First-principles data

compound, symmetry, system, functional, remark, result, lab value
wurtzite BP, "P6₃mc, no. 186", -, HSE06, -, calculated largest E_g near the Fermi energy 1.669 eV; calculated electronic gap between occupied and empty levels 1.669 eV, BP (F-43m): band gap 2.0 eV (298 K)
Sn3Si13, Cm, "As substituting for Si (site 5 of 13), 1 in 26", MS2, doubtful: it includes the strain energy of another functional's geometry, substitution energy 0.61 eV, -
CdZn4S2Se3, R3m, "(11-20) surface, 6.0 Å film", PBEsol, -, specific surface energy 0.45 J/m2, -
CoNiCuSi, "F-43m, no. 216", "neutral Ni-on-Cu antisite defect, 32-site supercell", r²SCAN, -, average outward relaxation of the first-neighbor shell around the defect -0.019 angstrom; maximum host-atom displacement 0.033 angstrom, -
HfPd3Al2, P-3m1, "(10-10) surface, 3.8 Å film", r²SCAN, -, WF 3.67 eV, -
Nb₃IrPt₂, "P4/mmm, no. 123", -, HSE06, -, DOS within ~0.2 eV of E_F 0.513 states/eV per atom, -
Ta₄C₂SiGe, "P-6m2, no. 187", "neutral vacant C site, 32-site supercell", PBEsol, -, DOS within ~0.4 eV of E_F 0.402 states/eV per atom, -
Cd₄SnS₅(001), "I4/mmm, no. 139", film thickness 13.6 Å, PBEsol, -, DOS within ~0.2 eV of E_F 0.167 states/eV per atom, -
MgAgF₄, "P2₁/c, no. 14", -, r²SCAN+SOC, -, DOS within ~0.4 eV of E_F 0.297 states/eV per atom, -
Co₂Pd₃Ni₄(001), "C2/m, no. 12", film thickness 5.5 Å, r²SCAN, -, specific surface energy 2.01 J/m2, -
BaRu₂O₆(100), "Pbam, no. 55", film thickness 6.0 Å, PBEsol, -, specific surface energy 0.83 J/m2, -
MnB₄(010), "Pnnm, no. 58", film thickness 13.3 Å, PBEsol, -, specific surface energy 4.21 J/m2, -
Ga₅Sb₂AsSe₃, "Pmm2, no. 25", -, HSE06, -, bulk elastic modulus 39 GPa, -
LaCuCoP₂(100), "I-4m2, no. 119", film thickness 5.9 Å, rMS-RPBEl, doubtful: it includes the strain energy of another functional's geometry, specific surface energy 1.15 J/m2, -
Cu₄Rh₂Al₉, "R3, no. 146", -, PET-OMat-S (machine-learned potential), -, atomic volume 15.2 Å^3/atom, -
Mn4RhCo3, I4/mmm, "(100) surface, 4.0 Å film", r²SCAN+rVV10, -, WF 3.99 eV, -
Lu₂S₂Te(010), "Immm, no. 71", film thickness 5.2 Å, HISS, -, calculated min. direct gap 3.676 eV, -
MgHfPtPd(110), "F-43m, no. 216", film thickness 6.8 Å, r²SCAN+SOC, -, WF 4.16 eV, -
ZrTi3CrC5, R3m, "neutral Zr-on-Cr antisite, 40-atom cell", PBEsol, -, DOS within ~0.4 eV of E_F 0.282 states/eV per atom; spin polarization near E_F -1.67 %; total spin magnetic moment of the cell 1.268 μ_B; largest on-site spin moment 0.367 μ_B, -
face-centered cubic Rh, -, "substitutional Zn atom, 1 out of 27", BEEF-vdW, -, substitution energy -0.38 eV, -
Pt4Ag5, I4/mmm, -, r²SCAN, -, atomic volume 16.3 Å^3/atom, -
TiCo₅, "Cmmm, no. 65", -, r²SCAN, doubtful, net magnetization 1.15 μ_B/atom, -
CoNi₂Al₂, -, "(001)-cut slab, ca. 7 Å thick, in the ordered crystal's own setting, outermost Ni sites occupied by Pt", PBEsol+DMFT, -, max. long-lived d moment (PM state) 0.228 μ_B; largest instantaneous d-electron local moment 1.305 μ_B; m*/m_band 1.212, -
Hg₃Zn₂Te₅(100), "C2, no. 5", film thickness 5.0 Å, r²SCAN, -, specific surface energy 0.30 J/m2, -